{"formula": "the reaction HCO* → CO* + H* on Al/Ir-terminated IrAl(110)", "xc": "harmonic transition-state theory on rev-vdW-DF2", "remark": "this method missed its lab check on barriers", "lg(k_fwd/s⁻¹) at 200 °C": 5.7, "lg(k_fwd/s⁻¹) at 300 °C": 7.1, "lg(k_fwd/s⁻¹) at 400 °C": 8.0, "base-10 logarithm of the per-site reverse rate constant in s⁻¹ at 300 °C and unit coverages": -5.0}